With rev-vdW-DF2, we obtain for Ni/Si-terminated NiSi(111) with one Ni atom 1.7 Å below the surface replaced by Nb (axes b < a < c) (remark: this method missed its lab check on pure metals; metastable, as a structure with a displaced host atom lies lower) an E_f(Nb_Ni) vs. solid Nb and FM bulk Ni of 1.37 eV and an energy of the impurity at this site relative to the same kind of site 4.0 Å deep (negative means more stable here) of -0.28 eV. With RPBE on rescaled rev-vdW-DF2 geometries, we obtain for one substitutional nitrogen atom on the molybdenum sublattice 4.6 Å below the hexagonal MoSi2(10-11) surface terminated by silicon (N relaxes off the site) (remark: the same calculation in rev-vdW-DF2 missed its lab check on pure metals) a ΔE for host + NH3(g) → host with N in place of one Mo + 3/2 H2(g) + Mo(s) of 4.80 eV. With BEEF-vdW on rescaled rev-vdW-DF2 geometries, we obtain for Al-doped stepped Ir(211) (one dopant atom on the Ir site 4.6 Å below the surface) (remark: the same calculation in rev-vdW-DF2 missed its lab check on pure metals) a substitutional energy of Al at the Ir site (μ_Al and μ_Ir from the pure solids) of -1.31 eV. Calculations on I in place of one Si atom 1.5 Å below the Si-terminated IrSi(011) surface (axes b < a < c) with RPBE on rescaled rev-vdW-DF2 geometries (remark: the same calculation in rev-vdW-DF2 missed its lab check on pure metals; a whole plane shifted sideways, so it may depend on the slab's size; metastable, as the impurity lies over 1 eV lower away from the site) yield a substitution energy of I for Si (I referenced to gas-phase HI minus ½ H2, Si to solid Si) of 4.09 eV. With RPBE on rescaled rev-vdW-DF2 geometries, we obtain for N in place of one Ta atom 3.7 Å below the N-terminated ε-TaN(10-11) surface (N relaxes off the site) (remark: the same calculation in rev-vdW-DF2 missed its lab check on pure metals; metastable, as a structure with a displaced host atom lies over 1 eV lower) a ΔE for host + NH3(g) → host with N in place of one Ta + 3/2 H2(g) + Ta(s) of 6.68 eV. With BEEF-vdW on rescaled rev-vdW-DF2 geometries, we obtain for Cu substituting for one Mo atom in the first layer of the Mo(100) surface (remark: the same calculation in rev-vdW-DF2 missed its lab check on pure metals; run without spin, though it may be magnetic) a substitutional energy of Cu at the Mo site (μ_Cu and μ_Mo from the pure solids) of -0.62 eV and an energy of the impurity at this site relative to the same kind of site 4.6 Å deep (negative means more stable here) of -1.92 eV. With BEEF-vdW on rescaled rev-vdW-DF2 geometries, we obtain for Sn replacing one Si atom at a depth of 3.5 Å in Ni-terminated δ-Ni2Si(100) (axes b < a < c) (remark: the same calculation in rev-vdW-DF2 missed its lab check on pure metals; the clean slab may be magnetic) a substitution energy referenced to solid α-Sn and solid Si of 1.73 eV. With r2SCAN+rVV10 on rescaled rev-vdW-DF2 geometries, we obtain for a single Cl-for-Si substitution in the terminating Co/Si plane of CoSi(100) (Cl relaxes off the site) (remark: the same calculation in rev-vdW-DF2 missed its lab check on pure metals; the slab may have a lower magnetic state; the clean slab may be magnetic) a substitution energy of Cl for Si (Cl referenced to gas-phase HCl minus ½ H2, Si to solid Si) of 0.47 eV.